Simulation summary

Within PBEsol, Mo3InTe3 [P63/m] (+1% biaxial strain in the (11-20) plane, other dimensions held) is found to have a total energy per atom referenced to zero strain of 2.098 meV per atom and an avg. in-plane stress (+ = tension) of 1.470 GPa.